Simulation summary

Formula  System  Functional  Remark  per-antisite change in the ideal work of separation (Rice–Wang), TaN fracture surface, negative if embrittling [eV]
Mo substituting for Si at the coincidence interface of tetragonal MoSi<sub>2</sub>(110) with Ta-terminated WC-type TaN(0001)  one antisite atom per 0.71 nm², matched at 4:9 surface cells, rotated by 0.1°, TaN strained by 2.8% and 2.5%  RPBE  the same calculation in r2SCAN missed its lab check; an idealized interface, with no sites tried inside the TaN; the conductor would break within itself first  0.89